First-principles data

With DFT (PBEsol), we obtain for a neutral vacancy on the B sublattice (next to 1 As and 3 Sb) in As3 B5 P1 Sb1 in R3m, no. 160 (supercell size: 40 atoms, reference: pure elements) a formation energy E_f of 0.06 eV.
With DFT-LDA, we obtain for Hf4 N4 Nb1 in I4/m, no. 87 a near-Fermi-level density of states (DOS, window half-width ≈ 0.4 eV) of 0.343 states/eV per atom.
Calculations on P2 S1 Te2 in C2/m, no. 12 with DD-r2SCANH yield a theoretical energy band gap of 0.66 eV.
With DFT (PBEsol), we obtain for Bi4 Cd1 Ga4 S1(010) surface in R3m, no. 160 (thickness t = 6.6 Å) an electron affinity (EA) of 4.22 eV.
Calculations on Hg1 Mg1 S2 in Pmc2_1, no. 26 with DFT (PBEsol) yield a formation energy of -0.79 eV per atom.
With r2SCAN+D3(BJ), we obtain for P substituting for Te (site 1 of 4) in Te2Br in Pnma (1 in 32) a lattice parameter a of 14.83 Å, a lattice constant b of 4.003 Å, a length of lattice vector c of 13.31 Å, an average nearest-neighbor distance at the 4-coordinate dopant site of 2.843 Å and a relative change in volume per atom of -1.891 %.
With HSE06 hybrid DFT, we obtain for Ag1 Al1 Cd2 O4(100) surface in I-42m, no. 121 (thickness t = 7.6 Å) a theoretical min. direct gap of 1.676 eV.
With r2SCAN meta-GGA, we obtain for Ru3 Sb2 Ti2(11-20) surface in R3m, no. 160 (thickness t = 10.9 Å) a valence band maximum below the vacuum level of 4.07 eV.